First-principles data

PBEsol+DMFT run on Heusler Co2MnGa (Fm-3m) finished: maximum dynamically screened moment of a d shell in the paramagnetic state = 3.240 Bohr magnetons, largest instantaneous d-shell magnetic moment = 3.462 Bohr magnetons
PBEsol+DMFT run on Pd3AgO6 (Cmmm) finished: maximum dynamically screened moment of a d shell in the paramagnetic state = 0.023 Bohr magnetons, largest instantaneous d-shell magnetic moment = 1.137 Bohr magnetons, mass enhancement m*/m = 1.011
PBEsol+DMFT run on CsLiFeS2 (Cmme, #67) finished: maximum dynamically screened moment of a d shell in the paramagnetic state = 3.754 Bohr magnetons, largest instantaneous d-shell magnetic moment = 3.790 Bohr magnetons
PBEsol+DMFT run on Ca3MnN3 (Cmcm, #63) finished: maximum dynamically screened moment of a d shell in the paramagnetic state = 2.043 Bohr magnetons, largest instantaneous d-shell magnetic moment = 2.483 Bohr magnetons
PBEsol+DMFT run on Nb2Pt3 (Immm, #71), (001) facet, t_film = 7.1 Å finished: maximum dynamically screened moment of a d shell in the paramagnetic state = 0.241 Bohr magnetons, largest instantaneous d-shell magnetic moment = 1.742 Bohr magnetons, mass enhancement m*/m = 1.117
PBEsol+DMFT run on Zr3RuRh2 (P4/mmm) finished: maximum dynamically screened moment of a d shell in the paramagnetic state = 0.083 Bohr magnetons, largest instantaneous d-shell magnetic moment = 1.481 Bohr magnetons
PBEsol+DMFT run on Mo3S3Se2Te (P3m1, #156), neutral vacant Mo site (next to 6 S), 36 atoms/cell finished: maximum dynamically screened moment of a d shell in the paramagnetic state = 0.240 Bohr magnetons, largest instantaneous d-shell magnetic moment = 1.755 Bohr magnetons
PBEsol+DMFT run on ZrFe3Ge2 (P63/mmc, #194), neutral vacant Fe site (14-fold site), 36 atoms/cell finished: maximum dynamically screened moment of a d shell in the paramagnetic state = 2.457 Bohr magnetons, largest instantaneous d-shell magnetic moment = 2.689 Bohr magnetons
PBEsol+DMFT run on RbCrCl3 (C2/c, #15), (100) facet, t_film = 12.0 Å (remark: not the ground state) finished: maximum dynamically screened moment of a d shell in the paramagnetic state = 3.950 Bohr magnetons, largest instantaneous d-shell magnetic moment = 4.002 Bohr magnetons
PBEsol+DMFT run on Cs2InCrI6 (Fm-3m, #225), neutral vacant In site, 40 atoms/cell (remark: not the ground state) finished: maximum dynamically screened moment of a d shell in the paramagnetic state = 4.008 Bohr magnetons, largest instantaneous d-shell magnetic moment = 4.137 Bohr magnetons
PBEsol+DMFT run on NaTl2CrCl6 (P-3m1), (11-20) surface, 6.9 Å film finished: maximum dynamically screened moment of a d shell in the paramagnetic state = 3.049 Bohr magnetons, largest instantaneous d-shell magnetic moment = 3.208 Bohr magnetons
PBEsol+DMFT run on cubic perovskite BaFeO3, O-site Se, doped with 8.33% selenium finished: maximum dynamically screened moment of a d shell in the paramagnetic state = 4.068 Bohr magnetons, largest instantaneous d-shell magnetic moment = 4.177 Bohr magnetons